Computed values

crystal	case	theory	result
(11-20) β-tellurium trioxide surface	12.6 Å film	PBE+D4	electron affinity (EA) 8.58 eV
PtCrSe4	freestanding sheet	r2SCAN	maximum local spin moment 2.767 μB